Simulation summary

According to r2SCAN molecular dynamics, the recoil ejection of SiF2 from the surface of reconstructed amorphous SiO₂ surface with free OH, with 5.5 HF/nm² added (kick along the outward normal to the group SiF2 as a whole, which has 2 Si-O bonds to the surface and whose Si lies 2.10 Å below the highest atom, 1.45 nm² cell at 0 K, one trajectory after a recoil of 19.89 eV, the departing fragment being the kicked atoms with any ligands that hung on them, less any that have broken away) (remark: a learned potential made the glass) has a magnetic moment within the departing fragment's atomic spheres (at 72.84 fs) of 0.22 μB, a magnetic moment within the departing fragment's atomic spheres (at 95.34 fs) of 0.08 μB, a magnetic moment within the departing fragment's atomic spheres (at 119.34 fs) of 0.03 μB and a magnetic moment within the departing fragment's atomic spheres (at 152.34 fs) of 0.00 μB.

According to r2SCAN on HSE06 geometries, Ag at the Hf position (AgHf) in m-hafnium oxide (charge 0, spin 1/2, about C1 symmetry, nucleus: Hf with 7 O at 2.07 to 2.16 Å, 2.07 Å from the atom with the most spin) (remark: the isotropic part lacks core polarization) has an isotropic ¹⁷⁷Hf hyperfine coupling a of -23.6 MHz and an axial ¹⁷⁷Hf hyperfine coupling b (A∥ = a + 2b) of 0.67 MHz.